First-principles data

Within TASK, missing O atom near the interface of a GeO2 film on Ge(111) (site in the amorphous GeO2 film, 2.3 Å off interface 1, CN = 2 (Ge)) (remark: one site in one model; shallow levels aren't counted) is found to have a stable charge across the gap of Ge of 0.00 e. the reaction Zr(C2H5)CpCl2* → Zr(C2H4)CpCl2* + H* on Al-terminated D023-ZrAl3(110) was studied in optB88-vdW//rev-vdW-DF2 (remark: this method puts whole depositions too far uphill; a bond is so stretched that an adsorbate may be little more than its pieces), where its reaction energy (each species adsorbed separately) equals -0.04 eV. an O vacancy near the interface of HfO2 on GaAs(110) (0.8 Å into the amorphous HfO2 from interface 1, the upper (110) face of GaAs against HfO2, at a site bonded to 1 Ga + 2 Hf) was studied in TASK (remark: one site in one model; the glass itself may hold the carrier; not converged with the cell's size; the same calculation in HSE06 missed its lab check), where its transition level above valence band of GaAs (0/-2) equals 1.05 eV. An ordered monolayer of the phosphonic acid C6H2F5O3P (R-PO(OH)2 → RPO3H* + H*, R = pentafluorophenyl, H* on a surface anion) on bare monoclinic ZrO2(-111) (3.38 molecules per nm², 3 per cell) was studied in r²SCAN+rVV10 on rev-vdW-DF2 geometries (remark: not checked against measurements; protons moved, so the layer isn't quite the equation's product), where its reaction energy per molecule (from the uncoated surface and the gas, negative if favourable) equals -3.76 eV. An N atom (bonded to 2 C and Ti, and to Ti of the surface; one of 2 alike) of intact adsorbed Ti(NMe2)4 on pristine (001) facet of C54-type TiSi2 (adsorbate coverage of 0.64 per nm²) was studied in r²SCAN on r²SCAN+rVV10 geometries (remark: the thin slab distorts; the surface is metastable, as it has a lower form; partly dissociated, with a bond stretched by over 18%), where its Bader charge of N (ground state) equals -1.26 e, its Bader charge of N (with the core hole, counting its charge) equals -1.21 e and its adsorbate's gain of Bader electrons with the core hole (which overstates the charge transfer) equals 0.60. The reaction Si-H + H2S → Si-SH + H2 of one molecule with one Si-H bond in non-crystalline SiC hydrogenated to 42 at.% H (cell formula Si40C44H60) (for a single site chosen for its low-energy transition state, bond length 1.49 Å, the Si under attack bound to 1 H and 3 C and the departing H to 1 Si) was studied in r²SCAN on r²SCAN+rVV10 geometries (remark: barely checked against measurements; the glass is a bond-switching model; probably about 0.2 eV too low, to judge by coupled cluster on molecules), where its transition-state energy (relative to the free gas and the empty glass) equals 1.82 eV and its activation barrier (from the molecule's lowest state beside the bond) equals 1.50 eV. Within RPBE//rev-vdW-DF2, atomic I coadsorbed with Cp on Rh(111) (Cp preadsorbed at 1.9 per nm²) (1.57 nm² surface supercell) (remark: the same calculation in rev-vdW-DF2 missed its lab check on clean surfaces; the clean surface's cell may differ in width) is found to have a change in adsorption energy from the clean surface (positive if weaker) of 0.09 eV. An ordered monolayer of the phosphonic acid C12H27O3P (R-PO(OH)2 → RPO3H* + ½ H2, R = dodecyl) on bare CoSi2(111), ending in a Si-Co-Si trilayer (4.1 molecules per nm², 2 per cell) was studied in optB88-vdW on rev-vdW-DF2 geometries (remark: not checked against measurements; noisy by about 0.05 eV), where its work function of the uncoated surface equals 5.32 eV. The S–B complex (S_O–B_Si) in alpha-quartz SiO2 (defect charge +2, electron spin 1/2, point symmetry ~C1) was studied in hybrid DFT (HSE06), where its net spin on all the B atoms equals 0.00 electrons, its net spin on all the O atoms equals 0.28 electrons, its net spin on all the S atoms equals 0.72 electrons and its net spin on all the Si atoms equals 0.00 electrons. Within hybrid DFT (HSE06), V_O near the a-Al2O3/β-Ga2O3(-201) interface (site in the amorphous Al2O3 film, 1.4 Å off interface 1, CN = 3 (Al)) (remark: one site in one model; a metastable level; this method missed its lab check) is found to have a transition level above valence band of β-Ga2O3 (+1/0) of 3.50 eV, a transition level below conduction band of β-Ga2O3 (+1/0) of 0.70 eV, a transition level above valence band of amorphous Al2O3 (+1/0) of 2.82 eV and a transition level below conduction band of amorphous Al2O3 (+1/0) of 2.62 eV. A substitutional Ge impurity at the Ti site in rutile TiO2 [P42/mnm] was studied in r²SCAN with HSE06 band edges (remark: a further charge may be stable), where its only stable charge equals 0.00 e. the gas-phase dissociation SeMe(tBu) → SeMe + tBu was studied in ωB97M-V//ωB97X-D3(BJ) (remark: not checked against measurements), where its bond dissociation energy at 0 K equals 2.43 eV. Within rev-vdW-DF2, HCOOH* → CHOH* + O* on Ru(10-15) precovered with 1.2 dmbd nm⁻² (1.69 nm² cell, dmbd: 2,3-dimethylbutadiene) (remark: this method missed its lab check on clean surfaces' barriers; the clean surface was searched harder than the layer; the clean surface's cell may differ in width) is found to have an energy of the transition state less that on the clean surface, both relative to the gas of -0.02 eV. Within DFT (r2SCAN), an additional S atom in a-WN (in one cell, at the most stable site, with nearby atoms W 2.50, W 2.52, W 2.53, W 2.59, N 2.63, W 2.65, N 2.70, W 2.77, N 2.80 Å away) (remark: a learned potential made the glass) is found to have a Bader charge of S of -0.95 e, a rough partial volume of S of 17.7 Å³ and a largest displacement of a host atom (one of W) of 1.03 Å. Li on Mg's site next to Ti on Mg's site in MgO [Fm-3m] (in its lowest form at each charge) was studied in hybrid DFT (HSE06) (remark: not checked against measurements), where its relaxation volume (charge -1, Fermi level at the valence band top) equals 3.9 Å³ and its relaxation volume (charge -1, Fermi level at the conduction band bottom) equals -6.5 Å³. SiMe3Cl adsorbed on GaAs(100)-(2×2), ending in As dimers with one H each (associative (non-dissociative) adsorption at 0.78 nm⁻²) was studied in rev-vdW-DF2//r²SCAN+rVV10 (remark: not checked against measurements), where its adsorption energy (negative if bound) equals -0.40 eV. A Ga atom (bonded to 4 O; 2.85 Å from the defect) at interstitial H (charge -1; as H on metal; nearest metals Ga at 1.5 Å, Ga at 2.7 Å, Ga at 2.8 Å, Ga at 2.9 Å and Ga at 3.1 Å) in amorphous In-Ga oxide (In:Ga = 1:5) was studied in LAK on r²SCAN geometries (remark: such values missed their lab check; a learned potential made the glass; usually not the lowest form at this charge), where its quadrupole coupling C_Q of ⁷¹Ga equals 22.4 MHz. aqueous [TaO(C6H4O2)(OH)3]²⁻ (octahedral, singlet, ligand bound by 2 phenolic O; ligand, in any protonation state: catecholate) was studied in B3LYP-D4/C-PCM with no outer waters, where its shortest bond length from Ta to the ligand's phenolic O equals 2.079 Å, its longest bond length from Ta to the ligand's phenolic O equals 2.214 Å, its bond length from Ta to oxo equals 1.803 Å, its shortest bond length from Ta to hydroxide equals 2.008 Å and its longest bond length from Ta to hydroxide equals 2.042 Å. Within r²SCAN-D4//ωB97X-D3(BJ), ScCl3 + In(CH3)3 → Sc(CH3)Cl2 + In(CH3)2Cl (gas-phase ligand exchange) (remark: not checked against measurements) is found to have a reaction enthalpy at 298 K of 53.5 kJ/mol. H2 on the Al/Cu-terminated (101) facet of the θ phase of CuAl2 was studied in rev-vdW-DF2, where its H-H bond length within the adsorbate equals 0.75 Å. Within rev-vdW-DF2, the reaction Mo(PF3)6(g) + 4 SiHCl3(g) → MoSi2(s) + 2 SiCl4(g) + 6 PF3(g) + 4 HCl(g) (remark: this method missed its lab check, putting depositions too far uphill) is found to have an electronic reaction energy of 4.61 eV, a reaction free energy with each gas at 1 bar (200 °C) of -0.88 eV, a reaction free energy with each gas at 1 bar (300 °C) of -1.91 eV and a reaction free energy with each gas at 1 bar (400 °C) of -2.94 eV. Within DD-PBE0 on HSE06 geometries, the H–N complex (H_i–N_O) in θ-Al2O3 [C2/m] (charge -1, spin 1/2, on the O site with 3 Al at a mean 1.83 Å, about Cs symmetry, nucleus: O with 3 Al at 1.78 Å, 2.93 Å from the atom with the most spin) (remark: this charge is never the stable one) is found to have an isotropic ¹⁷O hyperfine coupling a of -126 MHz, an axial ¹⁷O hyperfine coupling b (A∥ = a + 2b) of -9.31 MHz, a quadrupole coupling eQVzz/h of ¹⁷O of 2.91 MHz and a net spin on the atom (in its Voronoi cell) of 0.072 electrons. C_O with added H near the a-HfO2/a-InGaZnO4 interface (a-InGaZnO4 side of interface 1, d = 6.7 Å) was studied in DFT (r2SCAN) (remark: one site in one model; includes a wider rearrangement of the stack; an unsure charge correction; the passivant doesn't stay bonded at the defect; a nearby site is lower; a lower state of another sort isn't counted; not checked against measurements), where its passivation reaction energy (negative if exothermic) exchanging atoms with H2 molecules (Fermi level at mid-gap of amorphous InGaZnO4) equals -0.43 eV. Vacancy-mediated migration of Ta in Ni3Si [Pm-3m] (substitutional on the Ni site, paired with V_Ni) was studied in DFT (r2SCAN) (remark: not checked against measurements), where its solute-vacancy binding energy (positive if they attract) equals 0.32 eV. the oxidation of Si(SiH3)2F-SiH3 (a cluster analogue of silicon) at its Si-Si linkage by H2O2 plus HCl in aqueous media (concerted oxidation pathway, 3 extra explicit waters, 1 mol L⁻¹ pre-associated etchant) was studied in LC-ωPBE-D3(BJ)/SMD//B3LYP-D4 (remark: this method missed its lab check; the change with temperature is unreliable), where its log10 of the Eyring rate per bond in s⁻¹ (80 °C, 1 mol/L of preassociated etchant) equals -6.7. Within one-shot HSE06 on r²SCAN+rVV10 orbitals and geometries, a free-standing (110) film of 6 cation layers cut from tetragonal (P42/nmc) Hf0.5Zr0.5O2 (indexed on a 3.6 × 3.6 × 5.2 Å cell, Hf and Zr in alternate planes, with 1 × (O replaced by 2 F) on each face per 26 Å² cell) (remark: not checked against measurements; the bare film is only metastable; it may have no barrier to the lower form; only metastable) is found to have an energy change from the bare film (per O replaced by 2 F, taking up HF and giving off H2O, negative if favorable) of -2.537 eV and a change in ionisation energy from the bare film (from the bulk band edge, mean of both faces) of 0.42 eV. Within DFT (r2SCAN), polar orthorhombic (Pca21) ZrO2 with Ca on 6.25% of the cation sites and Mo on 6.25% of the cation sites (stress-free, one quasi-random Zr28Ca2Mo2O64 cell, single domain, axis 1 the long one and 3 along the polarization as counted from fluorite) (remark: not checked against measurements; uncertain, as one strain is very soft) is found to have a piezoelectric constant d33 of -3.5 pm/V, a piezoelectric constant d31 of -12.0 pm/V, a piezoelectric constant d32 of -4.0 pm/V, a piezoelectric constant d15 of -6.7 pm/V and a piezoelectric constant d24 of 10.2 pm/V. Within r²SCAN+rVV10//rev-vdW-DF2, CH3C(CH2)(CH3)NH2(a) → CH3C(CH)(CH3)NH2(a) + H(a) on the W(110) facet (remark: not checked against measurements) is found to have a reaction energy (each species adsorbed separately) of -0.89 eV. The reaction Ca-O + HF → Ca-F + H-O of one molecule with one Ca-O bond in CaMgSi2O6 with an amorphous structure (a single bond of length 2.31 Å selected for low TS energy, target Ca bound to 6 O, departing O bound to 1 Si plus 2 Ca at 108° and 132° from the bond) was studied in r²SCAN+rVV10 (remark: this method missed its lab check on reaction energies; a learned potential made the glass; other bonds change too; the search is unsure in glasses with a metal; the molecule falls apart with no barrier; the attacked bond doesn't fully break), where its reaction energy (from the free gas and the empty glass, negative if favourable) equals -1.70 eV. Within r²SCAN on r²SCAN+rVV10 geometries, a free-standing (010) film of 6 cation layers cut from polar orthorhombic (Pca21) HfO2 (polar axis c, 2×1 cell, bare, doped with 2 Y for Hf and 1 O vacancy per 53 Å² cell, dopants in the outermost cation layer at the face with the higher vacuum level before doping) (remark: not checked against measurements) is found to have a solution energy (taking up bixbyite Y2O3 and giving off monoclinic HfO2) of -0.133 eV per Y and a change on doping in the vacuum-level step (face with the higher vacuum level before doping minus face with the lower vacuum level before doping) of -1.80 eV. an O adatom on bare ZrN(100) was studied in r²SCAN+rVV10 (remark: the program warned about an electronic state), where its distance to the nearest Zr atom (at its lowest site) equals 1.78 Å, its height above the clean surface's outermost atom (at its lowest site) equals 2.23 Å, its Bader charge (at its lowest site) equals -1.13 e and its magnitude of its Hirshfeld spin moment (at its lowest site) equals 0.00 μB. Within r²SCAN with a full core hole, an O atom (neighbours Ga at 1.77 Å (which has 3 O), Zn at 1.98 Å (4 O), In at 2.10 Å (5 O); 3.03 Å from the defect) at an O vacancy (charge 0; the missing O was bonded to 1 In and 2 Ga; nearest metals Ga at 1.6 Å, In at 1.9 Å, Ga at 2.4 Å, Zn at 2.8 Å and In at 3.6 Å) in amorphous In-Ga-Zn oxide (In:Ga:Zn = 1:2:1) (1 eV broadening, energy scale calibrated to ZnO's measured peak) (remark: not checked against measurements; a learned potential made the glass) is found to have a peak cross-section of the O K-edge absorption (1st of 3 peaks) of 0.92 Mb, a peak cross-section of the O K-edge absorption (2nd of 3 peaks) of 1.08 Mb and a peak cross-section of the O K-edge absorption (3rd of 3 peaks) of 0.38 Mb.